Q: What does HSE06, with r²SCAN's spin-orbit correction give for Tl₂SnO₃ (space group No. 62)?
A: The computed band gap in the photodiode is 1.68 eV.

Q: What does HSE06, with r²SCAN's spin-orbit correction give for Ca₂CdSb₂ (space group No. 62)?
A: The computed band gap in the photodiode is 0.45 eV.

Q: What does HSE06, with r²SCAN's spin-orbit correction give for K₂Hf₂S₅ (space group No. 15)?
A: The computed band gap in the photodiode is 3.05 eV.

Task: estimate the HSE06, without spin-orbit coupling result for metamunirite (NaVO₃).
Answer: computed band gap in the photodiode 4.65 eV

Q: What does HSE06, with r²SCAN's spin-orbit correction give for In₂Te₂S (space group No. 44)?
A: The computed band gap in the photodiode is 1.64 eV.

Q: What does HSE06, without spin-orbit coupling give for MgZn₄O₅ (space group No. 156)?
A: The computed band gap in the photodiode is 2.73 eV.

Q: What does HSE06, with r²SCAN's spin-orbit correction give for ZnInAsTe (space group R3m)?
A: The computed band gap in the photodiode is 0.83 eV.

Q: What does HSE06, with r²SCAN's spin-orbit correction give for HgIn₂O₄ (space group No. 227) (wavelength: 520, thickness: 2000, diameter: 50, bias: 3, gap: HSE06, bands: semilocal, hole mobility: 20) (remark: with an input set by hand)?
A: The computed band gap in the photodiode is 1.55 eV.

Q: What does HSE06, with r²SCAN's spin-orbit correction give for InSbS₃ (space group No. 62)?
A: The computed band gap in the photodiode is 2.10 eV.

Q: What does HSE06, with r²SCAN's spin-orbit correction give for Ba₂TeF₂ (space group No. 164) (wavelength: 193, thickness: 2000, diameter: 80, bias: 5, gap: HSE06, bands: semilocal)?
A: The computed band gap in the photodiode is 2.81 eV.

Q: What does HSE06, with r²SCAN's spin-orbit correction give for NaTl3Th2Te6 (space group C2/m) (wavelength: 380, thickness: 500, diameter: 5, bias: 0, gap: HSE06, bands: semilocal)?
A: The computed band gap in the photodiode is 1.48 eV.

Q: What does HSE06, with r²SCAN's spin-orbit correction give for Sr₂ZnS₃ (space group No. 62)?
A: The computed band gap in the photodiode is 3.33 eV.

Task: estimate the HSE06, with r²SCAN's spin-orbit correction result for Ag₂BeSnTe₄ (space group No. 82).
Answer: computed band gap in the photodiode 0.93 eV

Task: estimate the HSE06, with r²SCAN's spin-orbit correction result for SrCu₂O₂ (space group No. 141).
Answer: computed band gap in the photodiode 3.07 eV

Q: What does HSE06, with r²SCAN's spin-orbit correction give for beta-HfMo₂O₈?
A: The computed band gap in the photodiode is 4.44 eV.

Q: What does HSE06, without spin-orbit coupling give for NaCl?
A: The computed band gap in the photodiode is 6.46 eV.

Q: What does HSE06, with r²SCAN's spin-orbit correction give for BaCuScS3 (space group Cmcm)?
A: The computed band gap in the photodiode is 1.74 eV.

Task: estimate the HSE06, with r²SCAN's spin-orbit correction and a shift set by hand result for Tl₂BeSnTe₄ (space group No. 121) (wavelength: 530, thickness: 500, diameter: 5, bias: 0, gap: HSE06, bands: semilocal, shift: 0.33) (remark: with an input set by hand).
Answer: computed band gap in the photodiode 1.10 eV

Task: estimate the HSE06, with r²SCAN's spin-orbit correction result for ScSbTe₃ (space group No. 160).
Answer: computed band gap in the photodiode 0.48 eV

Q: What does HSE06, with r²SCAN's spin-orbit correction give for ZrSnTe₄ (space group No. 36) (wavelength: 620, thickness: 100, diameter: 5, bias: 1.2, gap: HSE06, bands: hse06)?
A: The computed band gap in the photodiode is 0.52 eV.

Task: estimate the HSE06, with r²SCAN's spin-orbit correction result for Ag₂MgGeTe₄ (space group No. 82) (wavelength: 780, thickness: 2000, diameter: 20, bias: 3, gap: HSE06, bands: hse06).
Answer: computed band gap in the photodiode 0.95 eV

Q: What does HSE06, with r²SCAN's spin-orbit correction give for InGa₃Se₄ (space group No. 186)?
A: The computed band gap in the photodiode is 1.53 eV.

Q: What does HSE06, with r²SCAN's spin-orbit correction give for Sb₂S₃ (space group No. 14)?
A: The computed band gap in the photodiode is 2.19 eV.

Q: What does HSE06, with r²SCAN's spin-orbit correction give for TlGaSe₂ (space group No. 140)?
A: The computed band gap in the photodiode is 0.72 eV.

Q: What does HSE06, without spin-orbit coupling give for Ca₃AlN₃ (space group No. 14)?
A: The computed band gap in the photodiode is 3.64 eV.

Task: estimate the HSE06, with r²SCAN's spin-orbit correction result for Ba2ZnSe3 (space group Pnma).
Answer: computed band gap in the photodiode 2.50 eV

Q: What does HSE06, with r²SCAN's spin-orbit correction give for Cd₄ZnSe₅ (space group No. 160)?
A: The computed band gap in the photodiode is 1.51 eV.

Q: What does HSE06, with r²SCAN's spin-orbit correction give for Ca₂HfO₄ (space group No. 55)?
A: The computed band gap in the photodiode is 5.46 eV.

Task: estimate the HSE06, with r²SCAN's spin-orbit correction result for BeSiAsP (space group No. 9).
Answer: computed band gap in the photodiode 1.66 eV

Q: What does HSE06, with r²SCAN's spin-orbit correction give for β-AgVO₃ (space group No. 8) (remark: relaxed again to an a axis 11% shorter than its try's)?
A: The computed band gap in the photodiode is 3.33 eV.

Task: estimate the HSE06, with r²SCAN's spin-orbit correction result for Hg₂ZnS₃ (space group No. 36).
Answer: computed band gap in the photodiode 1.27 eV

Task: estimate the HSE06, without spin-orbit coupling result for Dy₃GaO₆ (space group No. 36) (wavelength: 213, thickness: 1200, diameter: 40, bias: 3, gap: HSE06, bands: semilocal, electron mobility: 50, hole mobility: 2) (remark: with an input set by hand; 4f levels left out).
Answer: computed band gap in the photodiode 5.33 eV